crystal; space group; system; functional; remark; result
indium gallium oxide (amorphous, 3 In per 1 Ga); -; "In atom (bonded to 5 O; to 6 O without the defect; 2.55 Å from the defect) at an O vacancy holding one H (charge +1; as H on metal; the missing O was bonded to 2 In and 2 Ga; nearest metals Ga at 1.9 Å, In at 2.3 Å, Ga at 2.4 Å, In at 2.5 Å and Ga at 3.4 Å)"; HSE06 on r2SCAN geometries; "such values missed their lab check, which had only other elements; a learned potential made the glass; the structure isn't a minimum in HSE06; includes a lasting rearrangement of the glass"; QCC C_Q for In-115 -254 MHz
c-boron monophosphide; -; substitutional hydrogen on the phosphorus site, charge state +2, off-center H, free-carrier scattering neglected, defect concentration 1×10²⁰ cm⁻³; HSE06 (partly with r2SCAN force constants) + T-matrix and Boltzmann transport; "the same calculation in r2SCAN missed its lab check on dopants that give free carriers; from a small supercell, whose images affect the defect strongly"; "avg. phonon-defect scattering rate (ΔM only, f = 1.5 THz) 0.030 ns⁻¹; avg. phonon-defect scattering rate (ΔM only, f = 2 THz) 0.093 ns⁻¹; avg. phonon-defect scattering rate (ΔM only, f = 3 THz) 0.45 ns⁻¹; avg. phonon-defect scattering rate (ΔM only, f = 4 THz) 1.4 ns⁻¹; avg. phonon-defect scattering rate (ΔM only, f = 6 THz) 6.6 ns⁻¹; avg. phonon-defect scattering rate (ΔM only, f = 8 THz) 26 ns⁻¹"
surface reaction cyclo[CH(SiH2)CHCHCHCH](ads) → Cp(ads) + SiH2(ads) on Si-terminated HfSi(210) (b < c < a setting); -; -; r2SCAN+rVV10//rev-vdW-DF2; not checked against measurements; ΔE_r (each adsorbed species calculated separately) -0.74 eV
hexagonal lanthanum sesquioxide; No. 164; substitutional antimony on the lanthanum site, total spin moment of 1 μB in the -1 charge state and 0 μB in the -2 charge state, with a metastable structure in the -2 charge state; HISS; "one charge is never the lowest (negative U); such barriers missed their lab check, and real ones can be far lower"; "electron capture barrier E_b (classical, CCD, initial charge state q = -1) 0.01 eV; Marcus barrier for electron capture in charge state -1 0.01 eV"